bilayer of H-WSTe (S-W-Te from the bottom) in AbA AbA stacking, stacking written from the bottom layer up, anion sites capitalized by optB86b-vdW (remark: not checked against measurements; rough, as the gap is nearly or fully closed) -> electrostatic potential step (vacuum above minus below) 2644.1 mV
PtSSe (S-Pt-Se from the bottom) on PtS2 bilayer with the PtS2 layer on AbC and the PtSSe layer on BcA sites, stacking listed bottom to top, anions in uppercase, layers strained to a common in-plane lattice constant by optB86b-vdW (remark: not checked against measurements) -> electrostatic potential step (vacuum above minus below) 702.2 mV, interlayer shear mode of rigid layers 13.0 cm-1, interlayer breathing mode of rigid layers 29.6 cm-1
SnS2 under ZrSSe (Se-Zr-S from the bottom), AbC CaB-stacked bilayer, stacking listed bottom to top, anions in uppercase, layers strained to a common in-plane lattice constant by optB86b-vdW (remark: not checked against measurements) -> electrostatic potential step (vacuum above minus below) -86.1 mV
ZrSSe (Se-Zr-S from the bottom) on SnSe2 bilayer with the SnSe2 layer on AbC and the ZrSSe layer on BcA sites, stacking listed bottom to top, anions in uppercase, layers strained to a common in-plane lattice constant by optB86b-vdW (remark: not checked against measurements) -> electrostatic potential step (vacuum above minus below) 116.5 mV, interlayer shear mode of rigid layers 12.9 cm-1, interlayer breathing mode of rigid layers 30.5 cm-1
MgBr2 on ZrSe2 in antiparallel AbC CbA stacking, stacking listed bottom to top, anions in uppercase, layers strained to a common in-plane lattice constant by HSE06-D3(BJ) on r²SCAN+rVV10 geometries (remark: not checked against measurements) -> electrostatic potential step (vacuum above minus below) 80.2 mV
bilayer of GaSe-type Ga2SSe (Se-Ga-Ga-S from the bottom) on HfS2 in AbC BaaB stacking, stacking listed bottom to top, anions in uppercase, layers strained to a common in-plane lattice constant by rev-vdW-DF2 (remark: not checked against measurements) -> electrostatic potential step (vacuum above minus below) -267.9 mV, interlayer shear mode of rigid layers 11.0 cm-1, interlayer breathing mode of rigid layers 28.3 cm-1
bilayer of GaSe-type Ga2SeTe (Te-Ga-Ga-Se from the bottom) on SnSe2 midway between AbC AbbA and AbC BccB stacking, stacking listed bottom to top, anions in uppercase, layers strained to a common in-plane lattice constant by HSE06-D3(BJ) on r²SCAN+rVV10 geometries (remark: not checked against measurements) -> electrostatic potential step (vacuum above minus below) -225.9 mV
bilayer of boron phosphide on MoSSe (S-Mo-Se from the bottom) in AbA Cb stacking, stacking listed bottom to top, anions in uppercase, layers strained to a common in-plane lattice constant by optB86b-vdW (remark: not checked against measurements) -> electrostatic potential step (vacuum above minus below) 940.6 mV, interlayer shear mode of rigid layers 28.3 cm-1, interlayer breathing mode of rigid layers 57.0 cm-1
a bilayer of GaSe-type GaInS2 (S-In-Ga-S from the bottom) on SnSe2 in AbC BaaB stacking, sites lettered from the bottom, anions in capitals, strained to a common lattice by rev-vdW-DF2 (remark: not checked against measurements) -> electrostatic potential step (vacuum above minus below) 229.2 mV, interlayer shear mode of rigid layers 14.1 cm-1, interlayer breathing mode of rigid layers 26.2 cm-1
antiparallel bilayer of CdI2-type ZnBr2 on PtSe2 with AbC AcB stacking, stacking listed bottom to top, anions in uppercase, layers strained to a common in-plane lattice constant by optB86b-vdW (remark: not checked against measurements) -> electrostatic potential step (vacuum above minus below) 241.8 mV, interlayer shear mode of rigid layers 13.8 cm-1, interlayer breathing mode of rigid layers 25.7 cm-1
CdCl2 on SnSe2 in antiparallel AbC CbA stacking, stacking listed bottom to top, anions in uppercase, layers strained to a common in-plane lattice constant by rev-vdW-DF2 (remark: not checked against measurements) -> electrostatic potential step (vacuum above minus below) 42.7 mV
AP-stacked heterobilayer of GaSe-structured AlSe over PtSe2 with the AbC AccA stacking sequence, stacking listed bottom to top, anions in uppercase, layers strained to a common in-plane lattice constant by HSE06-D3(BJ) on r²SCAN+rVV10 geometries (remark: not checked against measurements) -> electrostatic potential step (vacuum above minus below) 183.0 mV
bilayer of GaSe-type Ga2SSe (S-Ga-Ga-Se from the bottom) on H-MoTe2 midway between AbA BaaB and AbA CbbC stacking, stacking listed bottom to top, anions in uppercase, layers strained to a common in-plane lattice constant by optB86b-vdW (remark: not checked against measurements) -> electrostatic potential step (vacuum above minus below) 255.0 mV
HfS2 under PtSSe (Se-Pt-S from the bottom), AbC AcB-stacked bilayer, stacking listed bottom to top, anions in uppercase, layers strained to a common in-plane lattice constant by HSE06-D3(BJ) on r²SCAN+rVV10 geometries (remark: not checked against measurements) -> electrostatic potential step (vacuum above minus below) -795.7 mV
ZrSSe (Se-Zr-S upward) stacked on GaSe in the AbbA CbA configuration, stacking listed bottom to top, anions in uppercase, layers strained to a common in-plane lattice constant by optB86b-vdW (remark: not checked against measurements) -> electrostatic potential step (vacuum above minus below) -65.3 mV, interlayer shear mode of rigid layers 17.4 cm-1, interlayer breathing mode of rigid layers 30.1 cm-1
a bilayer of SnSSe (S-Sn-Se from the bottom) midway between AbC AbC and AbC BcA stacking, sites lettered from the bottom, anions in capitals by rev-vdW-DF2 (remark: not checked against measurements) -> electrostatic potential step (vacuum above minus below) 572.1 mV
a bilayer of SnSSe (S-Sn-Se from the bottom) on SnS2 in AbC AbC stacking, sites lettered from the bottom, anions in capitals, strained to a common lattice by rev-vdW-DF2 (remark: not checked against measurements) -> electrostatic potential step (vacuum above minus below) 330.9 mV, interlayer shear mode of rigid layers 21.7 cm-1, interlayer breathing mode of rigid layers 30.6 cm-1
bilayer of MoSiGeN4 (N-Si-N-Mo-N-Ge-N from the bottom) in AbBcBbA AbBcBbA stacking, stacking written from the bottom layer up, anion sites capitalized by HSE06-D3(BJ) on r²SCAN+rVV10 geometries (remark: not checked against measurements) -> electrostatic potential step (vacuum above minus below) -1055.9 mV
a bilayer of GaSe-type GaInS2 (S-Ga-In-S from the bottom) on ZrS2 in AbC CbbC stacking, sites lettered from the bottom, anions in capitals, strained to a common lattice by HSE06-D3(BJ) on r²SCAN+rVV10 geometries (remark: not checked against measurements) -> electrostatic potential step (vacuum above minus below) -345.7 mV
bilayer of BiTeCl (Te-Bi-Cl from the bottom) midway between AbC AbC and AbC BcA stacking, stacking written from the bottom layer up, anion sites capitalized by HSE06-D3(BJ) on r²SCAN+rVV10 geometries (remark: not checked against measurements) -> electrostatic potential step (vacuum above minus below) -2072.1 mV
bilayer of BiTeI (Te-Bi-I from the bottom) in AbC AcB stacking, stacking written from the bottom layer up, anion sites capitalized by r²SCAN+rVV10 (remark: not checked against measurements) -> electrostatic potential step (vacuum above minus below) -792.0 mV, electron transfer from the lower layer to the upper 0.79 ×10¹² cm⁻²